| formula | symmetry | case | theory | result |
|---|---|---|---|---|
| orthorhombic Ni₂Si (dinickel silicide) | Pnma, no. 62 | substitutional sodium on the silicon site | DFT (r2SCAN) | partial charge on sodium from Bader analysis 0.73 e; local magnetic moment on Na 0 Bohr magnetons; defect relaxation volume 5.6 Å³; closest Na-Ni contact 2.43 angstrom; closest Na-Si contact 3.01 angstrom |
| hexagonal Pd₂Si (palladium silicide) | P6̄2m, no. 189 | sodium diffusion by exchange with a vacancy, substitutional on the Pd site, paired with V_Pd | DFT (r2SCAN) | Bader charge on Na at the saddle point 0.78 e; Na magnetic moment at the saddle point 0 Bohr magnetons; relaxation volume at the saddle point 6.5 Å³; nearest sodium-palladium distance at the transition state 2.60 angstrom; nearest sodium-silicon distance at the transition state 2.75 angstrom |